## alpha-quartz SiO2 [P3221], C on O's site next to interstitial K, charge 0, spin 1/2, about C1 symmetry, nucleus: C with 3 Si at 1.82 to 1.84 Å, part of the defect and with the most spin
r2SCAN on HSE06 geometries results
N↑ − N↓ in the atom's Voronoi cell: 0.813 electrons

## zinc-blende SiGe, interstitial vanadium, an ordered alloy, charge +1, spin 2, about Td symmetry, nucleus: Si with 4 Ge at 2.38 to 2.46 Å and 1 V at 2.51 Å, 2.51 Å from the atom with the most spin, mean of 4 alike
DD-PBE0 on HSE06 geometries results
remark: the ground state is unsure; a mean over unlike nuclei or directions
N↑ − N↓ in the atom's Voronoi cell: 0.095 electrons

## 4H-SiC [No. 186], silicon-titanium pair (Si_C–Ti_Si), 4H polytype, charge +1, spin 1/2, on the quasi-cubic site of C and the quasi-cubic site of Si, about C3v symmetry, nucleus: Si with 4 C at 1.89 to 1.90 Å, 3.36 Å from the atom with the most spin
DD-PBE0 on HSE06 geometries results
N↑ − N↓ in the atom's Voronoi cell: 0.002 electrons

## cassiterite (SnO2), niobium-zinc pair (Nb_Sn–Zn_Sn), charge 0, spin 1/2, about Cs symmetry, nucleus: Sn with 6 O at 2.00 to 2.17 Å, 2.17 Å from the atom with the most spin
DD-PBE0 on HSE06 geometries results
N↑ − N↓ in the atom's Voronoi cell: -0.006 electrons